DFT results

r2SCAN + harmonic transition-state theory predicts that a single N atom inserted into amorphous Ru₇₀Ta₃₀ (over-barrier hopping only, averaged over simulation cells) (remark: not checked against measurements; the glass itself settled at a site, which makes this unsure; a most stable site has a host atom moved to another place, and a lower one may have been missed; for H in metallic glasses such barriers are mostly above the measured ones; a learned potential made the glass; may be off by several orders of magnitude) has a common logarithm of the diffusion coefficient D (m² s⁻¹) at 25 °C of -35.8, a common logarithm of the diffusion coefficient D (m² s⁻¹) at 100 °C of -29.9 and a common logarithm of the diffusion coefficient D (m² s⁻¹) at 400 °C of -19.5.

PBEsol + harmonic transition-state theory on rescaled r2SCAN geometries and vibrations predicts that Ar diffusing interstitially in Al (space group Fm3̄m) (in its equilibrium configuration Ar kicks out a host Al atom and occupies its site) (remark: not checked against measurements; the small cell strains the interstitial, raising its energy; the small cell strains the saddle, raising its energy; most of the impurity would be trapped at vacancies, so a measured diffusivity would be lower; reaching this path from the most stable site may cost more) has a log₁₀[D(100 °C)/(m² s⁻¹)] of -15.8, a log₁₀[D(400 °C)/(m² s⁻¹)] of -11.9, a log₁₀[D(800 °C)/(m² s⁻¹)] of -10.1, an effective activation energy of diffusivity, −kB d(ln D)/d(1/T), at 400 °C of 0.65 eV and a log₁₀[D₀/(m² s⁻¹)] at 400 °C of -7.0.

r2SCAN + harmonic transition-state theory on rescaled RPBE geometries and vibrations predicts that He diffusing interstitially in Co (space group P6₃/mmc) (ferromagnetic, in the slowest direction, within the (001) plane) (remark: not checked against measurements; rough, as the barrier is comparable to kT; this functional tends to overestimate metals' moments; most of the impurity would be trapped at vacancies, so a measured diffusivity would be lower) has a log₁₀[D(100 °C)/(m² s⁻¹)] of -9.2, a log₁₀[D(400 °C)/(m² s⁻¹)] of -8.1, a log₁₀[D(800 °C)/(m² s⁻¹)] of -7.6, an effective activation energy of diffusivity, −kB d(ln D)/d(1/T), at 400 °C of 0.17 eV and a log₁₀[D₀/(m² s⁻¹)] at 400 °C of -6.8.

r2SCAN + harmonic transition-state theory predicts that He diffusing interstitially in WSi₂ (space group I4/mmm) (easiest diffusion direction, lying in (001)) (remark: not checked against measurements; most of the impurity would be trapped at vacancies, so a measured diffusivity would be lower) has a log₁₀[D(100 °C)/(m² s⁻¹)] of -13.1, a log₁₀[D(400 °C)/(m² s⁻¹)] of -9.9, a log₁₀[D(800 °C)/(m² s⁻¹)] of -8.4, an effective activation energy of diffusivity, −kB d(ln D)/d(1/T), at 400 °C of 0.54 eV and a log₁₀[D₀/(m² s⁻¹)] at 400 °C of -5.8.